Computed values

Q: What does r2SCAN+rVV10 shifted to the HSE06 gap give for SrCa₂Po₃ (No. 71)?
A: The refractive index along the a axis at 589 nm is 2.95, the nb(589 nm) is 2.96 and the RI at 589 nm (along c) is 2.96.

Task: estimate the r2SCAN+U shifted to the HSE06 gap result for CuFeRhO4 (C2221).
Answer: refractive index along the a axis at 589 nm 3.82, nb(589 nm) 3.83 and RI at 589 nm (along c) 4.46

Q: What does r2SCAN shifted to the HSE06 gap give for KBi(IO₃)₃(OH) (No. 2)?
A: The 589 nm refractive index along an indicatrix axis inclined at 34° to a is 1.98, the n at 589 nm along the indicatrix axis 30° from the crystallographic c axis is 2.09 and the principal refractive index at 589 nm (14° from b) is 2.15.

Q: What does r2SCAN shifted to the HSE06 gap give for K2Ti2S5 (C2/c)?
A: The index of refraction at 589 nm almost perpendicular to the ab-plane is 2.76, the nb(589 nm) is 2.79 and the 589 nm refractive index along an indicatrix axis inclined at 3° to a is 3.11.

Q: What does r2SCAN+U+rVV10 shifted to the HSE06 gap give for CdMn₂I₆ (No. 12)?
A: The nb(589 nm) is 2.13, the 589 nm refractive index along an indicatrix axis inclined at 27° to a is 2.17 and the n at 589 nm along the indicatrix axis 35° from the crystallographic c axis is 2.19.

Q: What does r2SCAN+rVV10 shifted to the HSE06 gap give for Rb3PaPu3Se8 (R-3m)?
A: The refractive index perpendicular to the c axis at 589 nm is 2.75 and the RI at 589 nm (along c) is 2.13.

Q: What does r2SCAN shifted to the HSE06 gap give for LaCuOS (No. 129)?
A: The refractive index perpendicular to the c axis at 589 nm is 2.65 and the RI at 589 nm (along c) is 2.50.

Q: What does r2SCAN+rVV10 shifted to the HSE06 gap give for C₈H₈BrNO₂ (No. 4)?
A: The 589 nm refractive index along an indicatrix axis inclined at 19° to a is 1.60, the nb(589 nm) is 1.94 and the n at 589 nm along the indicatrix axis 11° from the crystallographic c axis is 2.04.